{"formula": "Ru(0001) with 6.0 Cl per nm² on its terrace", "case": "etch step *RuO3 + *Cl → RuO3Cl(g) (the Ru is an adatom, and takes Cl from the terrace), 1.01 nm² cell", "xc": "r2SCAN+rVV10", "remark": "the saddle may be that of another motion", "Ru-Cl distance at the transition state (a bond that the reaction forms) [Å]": 2.71, "Ru-Cl distance at the transition state (a bond that the reaction breaks, shortest of 3) [Å]": 2.35, "Ru-Cl distance at the transition state (a bond that the reaction breaks, longest of 3) [Å]": 3.68, "lower bound on the transition state's imaginary frequency [cm-1]": 50}